{"formula": "Mg replacing Al at the Σ5 (310) symmetric tilt boundary about [001] in the θ phase CuAl2", "case": "substitutional at the most open Al site, one solute per 0.91 nm²", "xc": "DFT-r2SCAN", "remark": "not checked against measurements", "energy change on moving the solute from a substitutional site in bulk CuAl2 to the segregation site [eV]": -0.41}